Computed values

r2SCAN+rVV10 run on ZrSiO₄ with an amorphous structure, reaction Zr-O + NH3 → Zr-NH2 + H-O of one molecule with one Zr-O bond, one representative bond, d(Zr–O) = 1.99 Å, forming ∠Zr–O–Zr = 107° and 119°, attacked Zr bound to 6 O, leaving O to 3 Zr (remark: this method missed its lab check on reaction energies; a learned potential made the glass; other bonds change too; the search is unsure in glasses with a metal; the attacked bond doesn't fully break) finished: free energy of reaction (each gas at 1 bar, 25 °C) = 1.63 eV, free energy of reaction (each gas at 1 bar, 400 °C) = 2.32 eV, free energy of reaction (each gas at 1 bar, 900 °C) = 3.19 eV